gas-phase reaction [ZnMeBr]2 → 2 ZnMeBr / a collision-limit estimate on ωB97M(2)//PBE0-D3(BJ) (remark: not checked against measurements) / log10 of an upper bound on the high-pressure rate constant in s⁻¹ (200 °C) 9.2 / log10 of an upper bound on the high-pressure rate constant in s⁻¹ (300 °C) 10.4 / log10 of an upper bound on the high-pressure rate constant in s⁻¹ (400 °C) 11.3
gas-phase reaction ZnMe(CH2Ph) → ZnMe + CH2Ph / a collision-limit estimate on CCSD(T)//PBE0-D3(BJ) (remark: not checked against measurements) / log10 of an upper bound on the high-pressure rate constant in s⁻¹ (200 °C) -11.9 / log10 of an upper bound on the high-pressure rate constant in s⁻¹ (300 °C) -6.7 / log10 of an upper bound on the high-pressure rate constant in s⁻¹ (400 °C) -3.0
gas-phase reaction AsH2Cl → AsH2 + Cl / a collision-limit estimate on r2SCAN-D4//PBE0-D3(BJ) (remark: not checked against measurements) / log10 of an upper bound on the high-pressure rate constant in s⁻¹ (200 °C) -17.5 / log10 of an upper bound on the high-pressure rate constant in s⁻¹ (300 °C) -11.6 / log10 of an upper bound on the high-pressure rate constant in s⁻¹ (400 °C) -7.5
gas-phase reaction ZrPh4 → ZrPh3 + Ph / a collision-limit estimate on ωB97M(2)//PBE0-D3(BJ) (remark: not checked against measurements) / log10 of an upper bound on the high-pressure rate constant in s⁻¹ (200 °C) -19.4 / log10 of an upper bound on the high-pressure rate constant in s⁻¹ (300 °C) -12.5 / log10 of an upper bound on the high-pressure rate constant in s⁻¹ (400 °C) -7.7
gas-phase reaction Rh(iPr-amd)(CO)2 → Rh(iPr-amd)(CO) + CO, iPr-amd: N,N'-diisopropylacetamidinato / a collision-limit estimate on ωB97M(2)//PBE0-D3(BJ) (remark: not checked against measurements) / log10 of an upper bound on the high-pressure rate constant in s⁻¹ (200 °C) -6.6 / log10 of an upper bound on the high-pressure rate constant in s⁻¹ (300 °C) -2.3 / log10 of an upper bound on the high-pressure rate constant in s⁻¹ (400 °C) 0.8
gas-phase reaction NiCl2(AsH3) → NiCl2 + AsH3 / a collision-limit estimate on PBE0-D3(BJ) (remark: not checked against measurements) / log10 of an upper bound on the high-pressure rate constant in s⁻¹ (200 °C) 8.1 / log10 of an upper bound on the high-pressure rate constant in s⁻¹ (300 °C) 9.4 / log10 of an upper bound on the high-pressure rate constant in s⁻¹ (400 °C) 10.3
gas-phase reaction La(iPrCp)3 → La(iPrCp)2 + iPrCp / a collision-limit estimate on PBE0-D3(BJ) (remark: not checked against measurements) / log10 of an upper bound on the high-pressure rate constant in s⁻¹ (200 °C) -23.5 / log10 of an upper bound on the high-pressure rate constant in s⁻¹ (300 °C) -15.6 / log10 of an upper bound on the high-pressure rate constant in s⁻¹ (400 °C) -10.1
gas-phase reaction CoCp(CO)(NCMe) → CoCp(CO) + MeCN, NCMe: acetonitrile / a collision-limit estimate on PBE0-D3(BJ) (remark: not checked against measurements; a ground state's spin is unsure; at the collision or kT/h limit) / log10 of an upper bound on the high-pressure rate constant in s⁻¹ (200 °C) 13.0 / log10 of an upper bound on the high-pressure rate constant in s⁻¹ (300 °C) 13.1 / log10 of an upper bound on the high-pressure rate constant in s⁻¹ (400 °C) 13.1
gas-phase reaction Ru(CO)4(NMe3) → Ru(CO)3(NMe3) + CO / a collision-limit estimate on ωB97M(2)//PBE0-D3(BJ) (remark: not checked against measurements) / log10 of an upper bound on the high-pressure rate constant in s⁻¹ (200 °C) 5.7 / log10 of an upper bound on the high-pressure rate constant in s⁻¹ (300 °C) 8.0 / log10 of an upper bound on the high-pressure rate constant in s⁻¹ (400 °C) 9.6
gas-phase reaction BCl2(NMe2) → BCl2 + NMe2 / a collision-limit estimate on PBE0-D3(BJ) (remark: not checked against measurements) / log10 of an upper bound on the high-pressure rate constant in s⁻¹ (200 °C) -35.8 / log10 of an upper bound on the high-pressure rate constant in s⁻¹ (300 °C) -26.1 / log10 of an upper bound on the high-pressure rate constant in s⁻¹ (400 °C) -19.3
the gas-phase reaction Se(SiH3)2 → Se(SiH3) + SiH3 / a collision-limit estimate on ωB97M(2)//PBE0-D3(BJ) (remark: not checked against measurements) / log10 of an upper bound on the high-pressure rate constant in s⁻¹ (200 °C) -17.9 / log10 of an upper bound on the high-pressure rate constant in s⁻¹ (300 °C) -11.7 / log10 of an upper bound on the high-pressure rate constant in s⁻¹ (400 °C) -7.3
gas-phase reaction VCl4 → VCl3 + Cl / a collision-limit estimate on ωB97M-V//PBE0-D3(BJ) (remark: not checked against measurements; unsure, as CCSD(T) disagrees) / log10 of an upper bound on the high-pressure rate constant in s⁻¹ (200 °C) -13.1 / log10 of an upper bound on the high-pressure rate constant in s⁻¹ (300 °C) -7.8 / log10 of an upper bound on the high-pressure rate constant in s⁻¹ (400 °C) -4.1
gas-phase reaction SiMe3Cl → SiMe2Cl + Me / a collision-limit estimate on r2SCAN-D4//PBE0-D3(BJ) (remark: not checked against measurements) / log10 of an upper bound on the high-pressure rate constant in s⁻¹ (200 °C) -20.5 / log10 of an upper bound on the high-pressure rate constant in s⁻¹ (300 °C) -13.6 / log10 of an upper bound on the high-pressure rate constant in s⁻¹ (400 °C) -8.8
gas-phase reaction La(tBu)3 → La(tBu)2 + tBu / a collision-limit estimate on CCSD(T)//PBE0-D3(BJ) (remark: not checked against measurements; the program warned about an electronic state) / log10 of an upper bound on the high-pressure rate constant in s⁻¹ (200 °C) -5.5 / log10 of an upper bound on the high-pressure rate constant in s⁻¹ (300 °C) -1.0 / log10 of an upper bound on the high-pressure rate constant in s⁻¹ (400 °C) 2.1
gas-phase reaction SnMe3(OH) → SnMe3 + OH / a collision-limit estimate on ωB97M-V//PBE0-D3(BJ) (remark: not checked against measurements) / log10 of an upper bound on the high-pressure rate constant in s⁻¹ (200 °C) -26.7 / log10 of an upper bound on the high-pressure rate constant in s⁻¹ (300 °C) -19.0 / log10 of an upper bound on the high-pressure rate constant in s⁻¹ (400 °C) -13.6
the gas-phase reaction [Ag(NMe2)]2 → 2 Ag(NMe2) / a collision-limit estimate on ωB97M-V//PBE0-D3(BJ) (remark: not checked against measurements) / log10 of an upper bound on the high-pressure rate constant in s⁻¹ (200 °C) -3.1 / log10 of an upper bound on the high-pressure rate constant in s⁻¹ (300 °C) 0.8 / log10 of an upper bound on the high-pressure rate constant in s⁻¹ (400 °C) 3.6
gas-phase reaction BH2(SiH3) → BH(SiH3) + H / a collision-limit estimate on r2SCAN-D4//PBE0-D3(BJ) (remark: not checked against measurements) / log10 of an upper bound on the high-pressure rate constant in s⁻¹ (200 °C) -27.9 / log10 of an upper bound on the high-pressure rate constant in s⁻¹ (300 °C) -20.1 / log10 of an upper bound on the high-pressure rate constant in s⁻¹ (400 °C) -14.6
the gas-phase reaction W(CO)5(N2) → W(CO)5 + N2 / a collision-limit estimate on r2SCAN-D4//PBE0-D3(BJ) (remark: not checked against measurements) / log10 of an upper bound on the high-pressure rate constant in s⁻¹ (200 °C) 5.6 / log10 of an upper bound on the high-pressure rate constant in s⁻¹ (300 °C) 7.7 / log10 of an upper bound on the high-pressure rate constant in s⁻¹ (400 °C) 9.1
gas-phase reaction Ti(CH2SiMe3)(NMe2)3 → Ti(NMe2)3 + CH2SiMe3 / a collision-limit estimate on ωB97M-V//PBE0-D3(BJ) (remark: not checked against measurements; unsure, as CCSD(T) disagrees) / log10 of an upper bound on the high-pressure rate constant in s⁻¹ (200 °C) -9.4 / log10 of an upper bound on the high-pressure rate constant in s⁻¹ (300 °C) -4.1 / log10 of an upper bound on the high-pressure rate constant in s⁻¹ (400 °C) -0.5
the gas-phase reaction AlMeCl2 → AlMeCl + Cl / a collision-limit estimate on ωB97M-V//PBE0-D3(BJ) (remark: not checked against measurements) / log10 of an upper bound on the high-pressure rate constant in s⁻¹ (200 °C) -38.5 / log10 of an upper bound on the high-pressure rate constant in s⁻¹ (300 °C) -28.8 / log10 of an upper bound on the high-pressure rate constant in s⁻¹ (400 °C) -22.0
gas-phase reaction Mo(CO)5(NMe3) → Mo(CO)4(NMe3) + CO / a collision-limit estimate on ωB97M-V//PBE0-D3(BJ) (remark: not checked against measurements) / log10 of an upper bound on the high-pressure rate constant in s⁻¹ (200 °C) 2.5 / log10 of an upper bound on the high-pressure rate constant in s⁻¹ (300 °C) 5.1 / log10 of an upper bound on the high-pressure rate constant in s⁻¹ (400 °C) 7.0
gas-phase reaction SiH2F2 → SiHF2 + H / a collision-limit estimate on ωB97M-V//PBE0-D3(BJ) (remark: not checked against measurements) / log10 of an upper bound on the high-pressure rate constant in s⁻¹ (200 °C) -27.4 / log10 of an upper bound on the high-pressure rate constant in s⁻¹ (300 °C) -19.6 / log10 of an upper bound on the high-pressure rate constant in s⁻¹ (400 °C) -14.2
gas-phase reaction PdCp(allyl) → Pd(allyl) + Cp / a collision-limit estimate on PBE0-D3(BJ) (remark: not checked against measurements) / log10 of an upper bound on the high-pressure rate constant in s⁻¹ (200 °C) -13.3 / log10 of an upper bound on the high-pressure rate constant in s⁻¹ (300 °C) -7.3 / log10 of an upper bound on the high-pressure rate constant in s⁻¹ (400 °C) -3.2
gas-phase reaction NbO(NH2)3 → NbO(NH2)2 + NH2 / a collision-limit estimate on ωB97M-V//PBE0-D3(BJ) (remark: not checked against measurements) / log10 of an upper bound on the high-pressure rate constant in s⁻¹ (200 °C) -25.1 / log10 of an upper bound on the high-pressure rate constant in s⁻¹ (300 °C) -17.6 / log10 of an upper bound on the high-pressure rate constant in s⁻¹ (400 °C) -12.4
the gas-phase reaction InMe2Br → InMeBr + Me / a collision-limit estimate on ωB97M(2)//PBE0-D3(BJ) (remark: not checked against measurements) / log10 of an upper bound on the high-pressure rate constant in s⁻¹ (200 °C) -11.0 / log10 of an upper bound on the high-pressure rate constant in s⁻¹ (300 °C) -5.8 / log10 of an upper bound on the high-pressure rate constant in s⁻¹ (400 °C) -2.2
the gas-phase reaction Hf(NHtBu)4 → Hf(NHtBu)3 + NHtBu / a collision-limit estimate on r2SCAN-D4//PBE0-D3(BJ) (remark: not checked against measurements) / log10 of an upper bound on the high-pressure rate constant in s⁻¹ (200 °C) -22.2 / log10 of an upper bound on the high-pressure rate constant in s⁻¹ (300 °C) -14.7 / log10 of an upper bound on the high-pressure rate constant in s⁻¹ (400 °C) -9.4
gas-phase reaction SiH2 → SiH + H / a collision-limit estimate on r2SCAN-D4//PBE0-D3(BJ) (remark: not checked against measurements) / log10 of an upper bound on the high-pressure rate constant in s⁻¹ (200 °C) -18.1 / log10 of an upper bound on the high-pressure rate constant in s⁻¹ (300 °C) -12.1 / log10 of an upper bound on the high-pressure rate constant in s⁻¹ (400 °C) -7.9
gas-phase reaction In(iPr-amd)3 → In(iPr-amd)2 + iPr-amd, iPr-amd: N,N'-diisopropylacetamidinato / a collision-limit estimate on PBE0-D3(BJ) (remark: not checked against measurements) / log10 of an upper bound on the high-pressure rate constant in s⁻¹ (200 °C) -14.3 / log10 of an upper bound on the high-pressure rate constant in s⁻¹ (300 °C) -7.9 / log10 of an upper bound on the high-pressure rate constant in s⁻¹ (400 °C) -3.5
gas-phase reaction Zr(OtBu)4 → Zr(OtBu)3 + OtBu / a collision-limit estimate on ωB97M(2)//PBE0-D3(BJ) (remark: not checked against measurements) / log10 of an upper bound on the high-pressure rate constant in s⁻¹ (200 °C) -34.0 / log10 of an upper bound on the high-pressure rate constant in s⁻¹ (300 °C) -24.6 / log10 of an upper bound on the high-pressure rate constant in s⁻¹ (400 °C) -17.9
gas-phase reaction Ni(C2Me2)(CO)3 → Ni(C2Me2)(CO)2 + CO, C2Me2: 2-butyne / a collision-limit estimate on PBE0-D3(BJ) (remark: not checked against measurements; at the collision or kT/h limit) / log10 of an upper bound on the high-pressure rate constant in s⁻¹ (400 °C) 13.1
gas-phase reaction Si(NMe2)3(OiPr) → Si(NMe2)3 + OiPr / a collision-limit estimate on r2SCAN-D4//PBE0-D3(BJ) (remark: not checked against measurements) / log10 of an upper bound on the high-pressure rate constant in s⁻¹ (200 °C) -31.5 / log10 of an upper bound on the high-pressure rate constant in s⁻¹ (300 °C) -22.3 / log10 of an upper bound on the high-pressure rate constant in s⁻¹ (400 °C) -15.9
gas-phase reaction La(Me-amd)3 → La(Me-amd)2 + Me-amd, Me-amd: N,N'-dimethylacetamidinato / a collision-limit estimate on ωB97M-V//PBE0-D3(BJ) (remark: not checked against measurements) / log10 of an upper bound on the high-pressure rate constant in s⁻¹ (200 °C) -31.6 / log10 of an upper bound on the high-pressure rate constant in s⁻¹ (300 °C) -22.7 / log10 of an upper bound on the high-pressure rate constant in s⁻¹ (400 °C) -16.5